Calculations on GaNiW4C2 (P-6m2) with MS1 yield a calculated band gap Eg of 0.00 eV.

With DFT (PBEsol), we obtain for CuPdTi (I4mm) a heat of formation of -0.45 eV per atom.

With r2SCAN meta-GGA, we obtain for ZnHg2Be2S5 (I-4m2) a unit-cell edge length a of 3.729 Å, a length of lattice vector c of 28.15 Å, a density of 5.470 g/cm³, a mean nearest-neighbour distance of 2.283 Å, a shortest Hg–X distance (X in the first shell) of 2.538 Å and a maximum first-shell Hg–neighbour separation r_max of 2.539 Å.

With PBEsol+DMFT, we obtain for GaRuMg (Pmmm) a maximum long-time d-shell magnetic moment in the paramagnetic phase of 0.169 Bohr magnetons, a largest equal-time local magnetic moment of any d shell of 1.374 Bohr magnetons and an effective mass enhancement of 1.214.